Calculated properties

PBEsol on r2SCAN geometries run on amorphous HfO2 and amorphous SiO2 between TiN(001) electrodes with 1.7 more O per nm², O vacancy (4.1 Å into the amorphous SiO2 from the electrode's outer plane; nearest its centre are Si at 1.3 Å, Si at 1.5 Å and O at 2.4 Å) in a stack (remark: atoms' shifts narrowly missed their lab check; one small model of the interface; the stack has a lower, rebuilt form) finished: defect-induced initial-state Si 2p CLS of a single atom at 1.3 Å from the centre of the defect = -0.15 eV, defect-induced initial-state Si 2p CLS of a single atom at 1.5 Å from the centre of the defect = -0.17 eV, defect-induced O 1s core-level binding energy shift (initial-state approximation, mean of 2 atoms at 2.4 Å from the defect centre) = 0.02 eV, defect-induced initial-state O 1s CLS of a single atom at 2.5 Å from the centre of the defect = 0.06 eV, defect-induced initial-state O 1s CLS of a single atom at 2.6 Å from the centre of the defect = 0.03 eV, defect-induced initial-state O 1s CLS of a single atom at 2.7 Å from the centre of the defect = -0.08 eV
PBEsol on HSE06 geometries run on HfO2/SiO2 on strained Si0.75Ge0.25(001) with the in-plane lattice constant of Si, Si vacancy with added 4 H (charge 0; 3.0 Å into the Si0.75Ge0.25 from the Si0.75Ge0.25/SiO2 interface at the channel's upper face; nearest its centre are H at 1.1 Å, H at 1.1 Å and H at 1.2 Å) in a stack (remark: atoms' shifts narrowly missed their lab check; one small model of the interface; the alloy is an ordered stand-in) finished: mean defect-induced chemical shift of the silicon 2p binding energy (initial state, 2 atoms, lower-valued of 2 environments at 2.6 Å from the defect centre) = -0.33 eV, change in Si 2p binding energy on introducing the defect (initial-state model, single atom, higher in value of 2 kinds of site 2.6 Å from the defect centre) = -0.26 eV, defect-induced initial-state Si 2p CLS of a single atom at 2.7 Å from the centre of the defect = -0.37 eV, defect-induced initial-state Ge 2p CLS of a single atom at 3.7 Å from the centre of the defect = 0.02 eV, defect-induced initial-state Si 2p CLS of a single atom at 3.8 Å from the centre of the defect = -0.03 eV, defect-induced initial-state Ge 2p CLS of a single atom at 3.9 Å from the centre of the defect = -0.01 eV
PBEsol on HSE06 geometries run on Si3N4 on (001) silicon, N vacancy with added 2 F (charge +1; 0.2 Å into the Si from the interface; nearest its centre are F at 1.2 Å, F at 1.3 Å and Si at 2.3 Å) in a stack (remark: atoms' shifts narrowly missed their lab check; one small model of the interface) finished: defect-induced initial-state Si 2p CLS of a single atom at 3.3 Å from the centre of the defect = 0.60 eV, defect-induced initial-state Si 2p CLS of a single atom at 3.4 Å from the centre of the defect = 0.35 eV, defect-induced initial-state Si 2p CLS of a single atom at 3.5 Å from the centre of the defect = 0.32 eV, defect-induced initial-state Si 2p CLS of a single atom at 3.7 Å from the centre of the defect = 0.49 eV, defect-induced initial-state N 1s CLS of a single atom at 3.7 Å from the centre of the defect = 0.32 eV, defect-induced initial-state Si 2p CLS of a single atom at 3.8 Å from the centre of the defect = 0.41 eV
PBEsol on HSE06 geometries run on SiO2 on the polar faces of 4H-SiC (model 4), regular C-C bond with added 2 H (charge 0; 0.6 Å into the 4H-SiC from the interface at the Si face (0001) of 4H-SiC; nearest its centre are C at 0.4 Å, H at 1.1 Å and C at 1.3 Å) in a stack (remark: atoms' shifts narrowly missed their lab check; one small model of the interface; the named bond stays whole, and another breaks) finished: defect-induced initial-state Si 2p CLS of a single atom at 4.0 Å from the centre of the defect = 0.02 eV
PBEsol on HSE06 geometries run on ZrO2/SiO2 gate stack on Si(001), O vacancy (charge 0; 2.2 Å into the amorphous SiO2 from the Si/SiO2 interface at the channel's upper face; nearest its centre are Si at 1.2 Å, Si at 1.4 Å and O at 2.2 Å) in a stack (remark: atoms' shifts narrowly missed their lab check; one small model of the interface) finished: defect-induced initial-state Si 2p CLS of a single atom at 1.2 Å from the centre of the defect = -0.12 eV, defect-induced initial-state Si 2p CLS of a single atom at 1.4 Å from the centre of the defect = -0.09 eV, defect-induced initial-state O 1s CLS of a single atom at 2.2 Å from the centre of the defect = 0.02 eV, defect-induced O 1s BE shift without final-state effects (one atom 2.3 Å from the defect center, lower signed value of the 2 site types there) = 0.01 eV, defect-induced O 1s core-level binding energy shift (initial-state approximation, mean of 2 atoms at 2.3 Å from the defect centre, higher-valued of 2 groups there) = 0.11 eV, defect-induced initial-state O 1s CLS of a single atom at 2.6 Å from the centre of the defect = -0.08 eV